Computed values

r2SCAN gives a neutral Ir vacancy (13-fold site) in Ti5MnIr6 (Immm) (24-atom cell, from the pure elements) (remark: doubtful: it includes the strain energy of another functional's geometry) a formation enthalpy of 2.67 eV. r2SCAN predicts that a neutral nickel vacancy (next to 2 Ni, 2 Pt and 8 Zn) in PtNi<sub>3</sub>Zn<sub>4</sub> (Pmmm, no. 47) (32-atom supercell, elemental reference states) has a formation enthalpy of 0.93 eV. PET-OMat-S (machine-learned potential) predicts that a neutral Cd vacancy in Yb5Cu2Cd (I4/mcm) (32-atom cell, from the pure elements) (remark: doubtful: it relaxed to a cell whose proportions differ from the given one's by over 8%) has a formation enthalpy of 1.77 eV. HSE06 predicts that neutral tantalum on the ruthenium site (14-fold site) in TaRu<sub>3</sub>Si<sub>2</sub> (P4/mmm, no. 123) (24-atom supercell, elemental reference states) (remark: doubtful: it includes the strain energy of another functional's geometry) has a formation enthalpy of 2.44 eV. PBEsol predicts that a neutral Al vacancy in NdAl3B4O12 (R32) (40-atom cell, from the pure elements) has a formation enthalpy of 11.81 eV. PET-OMat-S (machine-learned potential) predicts that a neutral Se antisite on the Te site in a sheet of In₂SSeTe (35-atom simulation cell, with respect to the elemental phases) has a formation enthalpy of -0.58 eV. LDA predicts that neutral antimony on the arsenic site (site 2 of 3) in In<sub>6</sub>P<sub>2</sub>As<sub>3</sub>Sb (P1, no. 1) (24-atom supercell, elemental reference states) (remark: doubtful: it includes the strain energy of another functional's geometry) has a formation enthalpy of 0.28 eV. mBEEF predicts that a neutral native magnesium interstitial in Mg<sub>3</sub>ZnSn<sub>2</sub>O<sub>8</sub> (Imm2, no. 44) (28-atom supercell, elemental reference states) (remark: doubtful: it includes the strain energy of another functional's geometry) has a formation enthalpy of 2.21 eV. r2SCAN gives a neutral magnesium vacancy in Mg<sub>3</sub>Sc<sub>3</sub>Rh<sub>2</sub> (P-62m, no. 189) (24-atom supercell, elemental reference states) a formation enthalpy of 1.03 eV. PET-OMat-S (machine-learned potential) gives a neutral molybdenum vacancy (site 4 of 4) in TaMo<sub>3</sub> (P4/mmm, no. 123) (tantalum-rich, 32 atoms/cell) a formation enthalpy of 3.17 eV. MS1 predicts that a neutral native bismuth interstitial in YRh<sub>2</sub>Bi<sub>2</sub> (Pmmn, no. 59) (30-atom supercell, elemental reference states) (remark: doubtful: it includes the strain energy of another functional's geometry) has a formation enthalpy of 1.93 eV. PBEsol predicts that a neutral cadmium vacancy (site 2 of 4) in MgCd<sub>4</sub>Hg<sub>3</sub>S<sub>8</sub> (P3m1, no. 156) (48-atom supercell, elemental reference states) (remark: doubtful) has a formation enthalpy of 3.82 eV.